{"compound": "4H-SiC", "space_group": "P63mc", "system": "Cl on C's site, 4H polytype, charge 0, spin 1/2, on the hexagonal site of C, about Cs symmetry, nucleus: C with 4 Si at 1.88 to 1.89 Å, 4.38 Å from the atom with the most spin, mean of 2 alike", "method": "HSE06", "isotropic ¹³C hyperfine coupling a [MHz]": 20.4, "axial ¹³C hyperfine coupling b (A∥ = a + 2b) [MHz]": 1.55, "net spin on the atom (in its Voronoi cell) [electrons]": 0.016, "net s spin on the atom (in its PAW sphere) [electrons]": 0.003, "net p spin on the atom (in its PAW sphere) [electrons]": 0.009}